Q: What does HSE06 on r2SCAN geometries give for bulk ZnTe (F-43m) in which Cu substitutes for 6.25% of the Zn (N_Cu = 1.1×10²¹ cm⁻³) (neutral dopants in a periodic supercell, lattice constants fixed at the undoped r2SCAN+rVV10 values, without SOC) (remark: not checked against measurements)?
A: The energy difference between the valence band edge and the Fermi level (Ev − EF) is 0.223 eV and the Fermi level position below the conduction band minimum is 2.389 eV.

Q: What does HSE06 on r2SCAN geometries give for an In atom (with a share of the trapped electrons; neighbours O at 2.11, 2.13, 2.16 and 2.30 Å; nearest metal In at 2.77 Å; 2.87 Å from the defect) at interstitial H (charge -1; as a hydroxyl; nearest metals Ga at 2.4 Å, Ga at 2.4 Å, Ga at 2.5 Å, Ga at 2.7 Å and In at 2.9 Å) in amorphous In-Ga-O with In:Ga = 1:2 (remark: such values missed their lab check, which had only other elements; a learned potential made the glass; metals trap two of the electrons, and in HSE06 such forms are almost never as stable as charge +1; includes a lasting rearrangement of the glass; the sign means little, as η is near 1)?
A: The ¹¹⁵In NQCC (C_Q) is -210 MHz and the asymmetry parameter of the nuclear quadrupole interaction is 0.89.

Q: What does RPBE give for S diffusion along the (11-21)[1-100] symmetric tilt grain boundary in hcp Ru (remark: the same calculation in r2SCAN missed its lab check)?
A: The segregation energy referenced to the solute's lowest-energy site in bulk Ru (negative values favor segregation) is -1.26 eV.

Task: estimate the harmonic transition-state theory on rev-vdW-DF2 result for the reaction Ti(cyclo[CCHCHCHCH])(Cp)* → Ti(Cp)* + cyclo[CCHCHCHCH]* on Si/Ti-terminated Ti5Si3(0001) (remark: this method missed its lab check on barriers; the program warned about an electronic state; the path may rise further; only an estimate, as no saddle converged).
Answer: log10(k_rev/s⁻¹) at 300 °C, per site at unit coverages 7.3

Q: What does r2SCAN+rVV10 give for the restructured bare (0001) surface of β-Si₃N₄ following adsorption of 1.3 molecules of HF per square nanometer (lateral cell area of 1.50 nm²)?
A: The mean Bader charge before modification of surface Si bonded to 1 F of the added atoms is 3.05 e, the final-state mean Bader charge of surface silicon bonded to 1 added F is 3.24 e, the average backbond length to N before the modification for surface Si bound to 1 of the added F (intact backbonds only) is 1.696 Å and the average backbond length to N after the modification for surface Si bound to 1 of the added F (intact backbonds only) is 1.759 Å.

Task: estimate the harmonic transition-state theory on optB88-vdW//rev-vdW-DF2 result for the reaction AlH(EtCp)* → Al(EtCp)* + H* on Al/Co-terminated CoAl(110) (remark: the same calculation in rev-vdW-DF2 missed its lab check on barriers; an adsorbate's ring lies on the surface, and has nearly left its metal).
Answer: log10 of the forward rate constant in s⁻¹ at 200 °C 12.8, log10 of the forward rate constant in s⁻¹ at 300 °C 12.8 and log10 of the forward rate constant in s⁻¹ at 400 °C 12.9

Q: What does harmonic transition-state theory on RPBE//rev-vdW-DF2 give for scission of SiH₃N(CH₃)₂* into N(CH₃)₂* and SiH₃* on Si-terminated MoSi₂ (112) in its tetragonal form, precovered with 2.4 (CH₃)₃CN per nm² (simulation cell of 1.65 nm² in the surface plane) (remark: DFT didn't follow the whole path; may be too fast, as any rise to the separated fragments isn't counted; the reactant is unbound in this method, so this means little)?
A: The log10 of the forward rate constant in s⁻¹ at 200 °C is -13.8, the log10 of the forward rate constant in s⁻¹ at 300 °C is -9.7 and the log10 of the forward rate constant in s⁻¹ at 400 °C is -6.8.

Q: What does r2SCAN+rVV10 give for Ho-doped polar orthorhombic Hf₀.₅Zr₀.₅O₂ (Pca2₁) with Ho on 18.8% of cation sites and charge-compensating vacancies on 4.69% of O sites (unstressed, disorder represented by a single Hf₁₃Zr₁₃Ho₆O₆₁ quasirandom cell) (remark: the polar phase is strongly distorted; a more distorted form of the stress-free polar phase is lower)?
A: The CN_eff(Ho) is 6.7, the mean bond length at Ho sites is 2.283 Å, the CN_eff(Hf) is 6.5, the mean bond length at Hf sites is 2.124 Å, the CN_eff(Zr) is 6.4 and the mean bond length at Zr sites is 2.137 Å.

Q: What does r²SCAN give for Ti on Ga's site near the interface of amorphous HfO2 on amorphous InGa3Zn2O8 (0.5 Å into the amorphous InGa3Zn2O8 from interface 2, at a site bonded to 4 O, Fermi level at the VBM of amorphous InGa3Zn2O8, against hcp Ti and α-Ga) (remark: one site in one model; includes a wider rearrangement of the stack; not converged with the cell's size; not checked against measurements)?
A: The formation energy of the +1 charge state is -5.00 eV.

Q: What does LAK on r2SCAN geometries give for an O atom (bonded to 1 In, 1 Ga and 2 Zn at 1.88 to 2.25 Å) in amorphous In-Ga-Zn oxide (In:Ga:Zn = 2:1:2) (defect-free, quenched sample 6) (remark: such values missed their lab check; a learned potential made the glass)?
A: The ¹⁷O QCC (C_Q) is 3.02 MHz.

Task: estimate the DD-r2SCAN result for Be on Zr's site in monoclinic ZrO2 (P21/c) (net spin 1 μB at charge -1 and 0 μB at charge -2) (remark: it has rearranged away from the named sites; one charge is never the lowest (negative U); such values missed their lab check).
Answer: vertical PL energy, conduction band electron captured by the defect at q = -1 3.15 eV

Q: What does harmonic transition-state theory on rev-vdW-DF2 give for the elementary reaction SiH₃Cl* → SiH₂Cl* + H* on the Si-terminated (111) surface of C54-phase TiSi₂ at a preadsorbed I coverage of 5.9 nm⁻² (simulation cell of 1.36 nm² in the surface plane) (remark: this method missed its lab check on clean surfaces' barriers; the layer has a lower arrangement that the search missed; the saddle has no imaginary mode on a rigid slab; the surface itself rearranges; the layer rearranges into a higher form than its reference, and a lower one may exist)?
A: The log10 of the forward rate constant in s⁻¹ at 200 °C is 5.5, the log10 of the forward rate constant in s⁻¹ at 300 °C is 6.4 and the log10 of the forward rate constant in s⁻¹ at 400 °C is 7.0.

Q: What does GGA-PBEsol give for polar orthorhombic ZrO₂ (space group Pca2_1) with 6.25% of the cations replaced by Y and 3.12% by W (0 GPa, Zr₂₉Y₂WO₆₄ quasirandom supercell, single configuration, single domain, 1-axis on the long axis, 3-axis on the polarization vector as defined from cubic fluorite) (remark: not checked against measurements)?
A: The piezo coefficient d33 is -2.7 pm/V, the piezo coefficient d31 is -3.1 pm/V, the piezo coefficient d32 is -3.0 pm/V, the piezo coefficient d15 is -3.2 pm/V, the piezo coefficient d24 is 9.8 pm/V and the d33,f of a substrate-clamped film along the c axis is -4.61 pm/V.

Q: What does PBEsol ΔSCF on r2SCAN+rVV10 geometries give for a surface Ti atom (bonded to 5 N, and to N of the adsorbate; 0.2 Å above the adsorbate-free surface's top heavy atom) beside the adsorbed product of the step SiMe3(NHSiMe3) → SiMe3* + NHSiMe3* on bare TiN (100) substrate (θ = 0.86 nm⁻²) (remark: its lab check passed, but had no case like this; the program warned about the relaxation's electronic state; its calibration, in a metal, may not carry over; the product may have lower forms)?
A: The EB(Ti 2p3/2) (EF = 0, calibrated to one experimental line) is 455.23 eV.

Task: estimate the r2SCAN+rVV10 on rescaled r2SCAN geometries result for a fluorine interstitial in HfB₂ (#191) (1 bar F₂ atmosphere, in the absence of compound formation) (remark: not checked against measurements).
Answer: log10 of the equilibrium concentration of dissolved F in atoms per host atom at 100 °C -46.1, log10 of the equilibrium concentration of dissolved F in atoms per host atom at 400 °C -27.7 and log10 of the equilibrium concentration of dissolved F in atoms per host atom at 800 °C -19.2

Q: What does HISS + one-dimensional multiphonon theory with HSE06 coupling give for a substitutional sodium impurity at the gallium site in monoclinic Ga₂O₃ (Ga site with O coordination number 6 and average bond distance 2.00 Å, supercell moment 1 μB for charge +1, 0 μB for charge 0) (remark: the host also self-traps holes; from an extrapolated curve; near or past the s-wave limit, so it only shows fast capture; such values missed their lab check badly, and real capture can be far faster)?
A: The direct multiphonon hole capture cross-section at 300 K, charge state 0 is 2.1e-14 cm².

Q: What does r²SCAN give for interstitial H at the Sb core of the 90° Shockley partial in GaSb (F-43m) (Burgers vector 1/6⟨112⟩, line along ⟨110⟩, glide plane (111), core structure: glide set, with the double-period reconstruction, one defect per 17.3 Å of line)?
A: The shortest interatomic distance to H at the core in charge state -1 is 1.73 Å, the Löwdin Q(H), core site, charge state -1 is -0.10 e, the distance of the lowest-energy site from the dislocation core centre, charge state -1 is 2.2 Å and the excess Voronoi volume of its most stable site in the clean dislocation core, for charge state -1 is 3.0 %.

Task: estimate the r2SCAN with a full core hole result for an O atom (neighbours Ga at 1.80 Å (which has 4 O), Ga at 1.84 Å (3 O); 2.34 Å from the defect) at an O vacancy (charge 0; the missing O was bonded to 3 Ga; nearest metals Ga at 1.2 Å, Ga at 1.7 Å, Ga at 2.6 Å, Ga at 3.1 Å and Ga at 3.1 Å) in amorphous Ga-Zn-O with Ga:Zn = 5:1 (remark: such values missed their lab check; a learned potential made the glass; includes a lasting rearrangement of the glass).
Answer: O K-edge absorption onset shift relative to the same atom without the defect -1.13 eV and O K-edge absorption centroid shift relative to the same atom without the defect -0.49 eV

Task: estimate the r²SCAN result for a nitrogen–vacancy defect pair (N_P–V_P) in 3C-GaP (q = -1) (remark: such values missed their lab check, which had only other elements; one k-point can split like atoms by about 0.3 eV).
Answer: initial-state P 2p core-level binding energy shift relative to the pristine crystal for an atom 4.8 Å from the defect center -0.21 eV, initial-state P 2p core-level binding energy shift relative to the pristine crystal for an atom 4.9 Å from the defect center -0.19 eV, initial-state P 2p core-level binding energy shift relative to the pristine crystal for an atom 5.0 Å from the defect center -0.21 eV, initial-state P 2p core-level binding energy shift relative to the pristine crystal for an atom 5.1 Å from the defect center -0.37 eV, initial-state P 2p core-level binding energy shift relative to the pristine crystal for an atom 5.2 Å from the defect center -0.38 eV and initial-state P 2p core-level binding energy shift relative to the pristine crystal for an atom 5.7 Å from the defect center -0.22 eV

Task: estimate the rev-vdW-DF2 result for an ordered monolayer of the carboxylic acid C12H25NO2 (R-COOH → RCOO* + ½ H2, R = 11-aminoundecyl) on bare Ta(110) (remark: this kind of calculation missed its lab check; at one density or more, a carboxylate has bent over, and binds through its carbon too).
Answer: SAM packing density with the lowest energy per adsorbate (3.72 vs 4.35 vs 5.21) 3.72 molecules/nm²

Task: estimate the HSE result for Zn on Si's site next to interstitial Ni in diamond cubic Si (Fd-3m) (charge -1, spin 1/2, about Cs symmetry, nucleus: Si with 1 Ni at 2.32 Å, 3 Si at 2.33 to 2.36 Å and 1 Zn at 2.52 Å, 2.32 Å from the atom with the most spin, mean of 2 alike).
Answer: N↑ − N↓ in the atom's Voronoi cell 0.109 electrons, PAW-sphere s spin population of the atom 0.004 electrons and spin-up minus spin-down p occupation in the atom's PAW sphere 0.042 electrons

Task: estimate the optB86b-vdW on r2SCAN geometries result for iridium diffusion by exchange with a vacancy in NiSi (#62) (solute Ir substituted for Si plus an Si vacancy as the starting pair, whose minimum-energy configuration has Ir on the Ni site, b < a < c) (remark: not checked against measurements; activation energies built on it missed their lab check).
Answer: migration barrier Em (∥ [010]) 1.49 eV, in-plane (100) migration barrier, upper bound 1.72 eV, upper-bound activation energy for migration in three dimensions 1.97 eV and highest saddle-point energy for solute jumps, relative to the most stable solute–vacancy pair 1.41 eV

Task: estimate the r²SCAN result for a vacancy–hydrogen defect pair (V_O–Hᵢ) in zircon (ZrSiO₄) (C1-symmetric defect with net charge -3).
Answer: hydrogen–silicon bond distance in the defect center 1.769 Å and total magnetic moment (spin contribution) 0 μ_B

Task: estimate the rev-vdW-DF2//r2SCAN+rVV10 result for the reaction O-SiH2(NEt2)* + O → O-SiH2(NEtCHMe)* + OH (hydrogen abstraction by a radical; following O-H* + SiH2(NEt2)2 → O-SiH2(NEt2)* + HNEt2; the grafted Si is bonded to one O of the surface) on low-cristobalite SiO₂(101) carrying 4.9 single (Q³) SiOH groups per 100 Å² (periodic cell with a 1.63 nm² cross section) (remark: not checked against measurements).
Answer: reaction energy with reactants and products at infinite separation -0.56 eV

Task: estimate the r²SCAN result for diffusion of the interstitial N along the coincidence interface of Al3Sc(111) with Ti-terminated TiN(111) (domain-matched at 1:4 surface unit cells, 0° twist, TiN carrying strains of -3.4% and -3.4%) (remark: this method missed its lab check; an idealized interface).
Answer: segregation energy relative to the same defect in bulk Al₃Sc (negative = favourable) -1.05 eV

Q: What does HSE06 on r2SCAN geometries give for an O atom (bonded to 3 In and 1 Ga; 2.23 Å from the defect) at interstitial H (charge -1; as a hydroxyl; nearest metals Zn at 2.5 Å, Zn at 2.5 Å, In at 2.7 Å, Ga at 2.7 Å and Zn at 3.2 Å) in non-crystalline In–Ga–Zn oxide with [In]:[Ga]:[Zn] = 2:1:3 (remark: such values missed their lab check; a learned potential made the glass; it may ionize in a larger cell; metals trap two of the electrons, and in HSE06 such forms are almost never as stable as charge +1; the sign means little, as η is near 1)?
A: The ¹⁷O QCC (C_Q) is 2.72 MHz.

Task: estimate the DD-RSH-CAM result for interstitial Cr in rhombohedral YOF (R-3m).
Answer: nearest-neighbour Cr–O distance, charge state +5 1.61 Å, nearest-neighbour Cr–O distance, charge state +4 1.87 Å, nearest-neighbour Cr–O distance, charge state +3 2.03 Å, nearest-neighbour Cr–O distance, charge state +2 2.00 Å, nearest-neighbour Cr–O distance, charge state +1 2.32 Å and nearest-neighbour Cr–O distance, charge state 0 2.29 Å

Task: estimate the harmonic transition-state theory on optB88-vdW//rev-vdW-DF2 result for NiCl₂* → NiCl* + Cl* on Ni-precovered Al/Ni-terminated NiAl(110) (22.4 Ni/nm²) (simulation cell of 0.94 nm² in the surface plane) (remark: the same calculation in rev-vdW-DF2 missed its lab check on clean surfaces' barriers; the surface itself rearranges; the layer rearranges into a higher form than its reference, and a lower one may exist; an adsorbed state may be short-lived; the saddle has no imaginary mode on a rigid slab; the program warned about an electronic state; the saddle is mainly another motion than the bond's breaking).
Answer: log10 of the forward rate constant in s⁻¹ at 200 °C 8.5, log10 of the forward rate constant in s⁻¹ at 300 °C 9.2 and log10 of the forward rate constant in s⁻¹ at 400 °C 9.6

Q: What does r²SCAN give for a Ga atom (with a share of the trapped electrons; neighbours O at 1.90, 1.99, 2.02 and 2.04 Å; nearest metal In at 2.85 Å; 1.82 Å from the defect) at an O vacancy (charge 0; the missing O was bonded to 1 In and 2 Ga; nearest metals In at 1.4 Å, Ga at 1.8 Å, Ga at 2.3 Å, In at 3.5 Å and In at 3.5 Å) in non-crystalline In–Ga–Zn oxide with [In]:[Ga]:[Zn] = 3:1:1 (remark: a learned potential made the glass; it may ionize in a larger cell)?
A: The Δns in the atomic sphere relative to the same atom without the defect is 0.07.

Task: estimate the BEEF-vdW on rev-vdW-DF2 geometries result for an ordered monolayer of the phosphonic acid C6H2F5O3P (R-PO(OH)2 → RPO3H* + H*, R = pentafluorophenyl, H* on a surface anion) on pristine m-HfO₂(001) (areal density 2.53 nm⁻², 2-molecule supercell) (remark: this kind of calculation missed its lab check; such changes were mostly too negative; the surface may rebuild to a lower form; protons moved, so the layer isn't quite the equation's product; includes a rearrangement of the surface).
Answer: ΔWF upon coating (vacuum-level offset, band bending not included) -0.92 eV

Q: What does optB86b-vdW give for a bilayer of GaSe-type GaInSe2 (Se-Ga-In-Se from the bottom) on SnSe2 in AbC AbbA stacking (stacking order: bottom → top, anions: uppercase, in-plane lattices: strained to match) (remark: not checked against measurements)?
A: The potential step ΔV (upper minus lower vacuum) is -124.3 mV, the interlayer shear phonon frequency with the layers treated as rigid is 16.3 1/cm and the rigid-layer LBM frequency is 24.9 1/cm.

Task: estimate the LC-ωPBE-D3(BJ)/SMD//B3LYP-D4 result for the reaction of H₂SO₄ with MoO₂(OH)–OMoO₂OH (model compound for MoO₃) that cleaves the Mo–O linkage in aqueous solution (3 additional explicit water molecules, 1 M preassociated etchant, incoming ligand binds to the metal first) (remark: this method missed its lab check; includes the metal's uptake of water; the metal may hold too few waters; forms with a further bridge, which can be much lower, were left out).
Answer: ΔG of the product complex vs. separated reactants (25 °C) 15.8 kJ/mol